* WCoB (Pnma, no. 62), double counting: fixed, bands: r2scan, kelvin: 600: r2SCAN+DMFT at 600 K with a fixed double counting magnetic ions' share of the states at the poorer edge of the gap by DMFT, taken as 0 if there is no gap or a wide band sets it 0.00 %
* Cr$_{2}$GeTe$_{3}$ (P-3, no. 147): r2SCAN+rVV10 (remark: the magnetic order is undecided) largest atomic moment 3.58 μB, magnetisation 0.51 T, size of the spin polarisation at Fermi level 95 %, lead of parallel spins over the best other order 0.0 meV per magnetic atom
* SrZnO (Cmcm): r2SCAN formation energy -1.95 eV/atom
* CaMn(PO$_{4}$)$_{2}$ (C2/m, no. 12): r2SCAN+U volume 11.6 Å³/atom
* Fe$_{3}$In$_{5}$O$_{12}$ (P-6m2, no. 187): r2SCAN formation energy -1.74 eV/atom
* Sr$_{5}$As$_{2}$S$_{2}$ (Pmc2$_{1}$, no. 26): r2SCAN density 3.97 g/cm³, energy above competing phases 18 meV/atom, cohesive energy 4.12 eV/atom
* LiHfNiAl (221) (F-43m, no. 216), no spin: r2SCAN (remark: may be polar) surface energy 1.92 J/m2
* Mn$_{3}$Fe$_{4}$Pd (100) (Fmmm, no. 69): r2SCAN surface energy 1.81 J/m2
* TiTaF$_{7}$ (P2$_{1}$, no. 4): r2SCAN+U+rVV10 formation energy -3.44 eV/atom
* V12Ni3Ga4N4S (R3), (11-20) surface, no spin: r2SCAN surface energy 2.29 J/m2
* Sr$_{2}$Al$_{2}$O$_{5}$ (P-3m1, no. 164): r2SCAN formation energy -2.98 eV/atom
* lead-tin yellow type I (Pbam, no. 55): r2SCAN+rVV10 volume 17.1 Å³/atom
* Be$_{3}$Sc$_{2}$Th$_{3}$O$_{12}$ (Ia-3d, no. 230): r2SCAN theoretical least direct gap 3.61 eV
* RuV2O6 (P-1): r2SCAN+U volume 10.1 Å³/atom
* Ta$_{4}$Cr$_{5}$B$_{8}$ (I4/m, no. 87), no spin: r2SCAN volume 9.9 Å³/atom
* Ba$_{2}$WPN$_{5}$ (P2$_{1}$/m, no. 11): r2SCAN density 5.61 g/cm³, energy above competing phases 23 meV/atom, cohesive energy 5.36 eV/atom
* tricobalt boride (Pnma, no. 62): r2SCAN self-consistent anisotropy field in r2SCAN 1.9 T, self-consistent magnetic hardness κ in r2SCAN 0.83, self-consistent bound on the energy product in r2SCAN 354 kJ/m³, magnetisation μ0M in r2SCAN 1.33 T
* RbMnAs (P4/nmm): r2SCAN+rVV10 net magnetic moment 0.00 μB/atom
* Cr$_{5}$Po$_{2}$Te$_{6}$ (P-3m1, no. 164): r2SCAN with spin-orbit coupling in second variation orbital moment of the most magnetic atom in r2SCAN -0.011 μB
* Na15Sn4ReO18F2 (P-1): derived from G0W0 from HSE06 widening of HSE06's gap by G0W0 1.33 eV
* LiTiO$_{2}$ (Pmc2$_{1}$, no. 26): r2SCAN bulk modulus 134 GPa
* Y$_{2}$NbO$_{5}$ (P2$_{1}$2$_{1}$2$_{1}$, no. 19): r2SCAN (remark: the magnetic order is undecided) largest atomic moment 0.39 μB, magnetisation 0.11 T, lead of parallel spins over the best other order 0.0 meV per magnetic atom
* BaMg$_{5}$Bi$_{4}$ (P-3m1, no. 164): r2SCAN+rVV10 density 5.93 g/cm³, energy above competing phases 7 meV/atom, cohesive energy 2.69 eV/atom
* alpha-dicobalt silicide: r2SCAN bulk modulus 237 GPa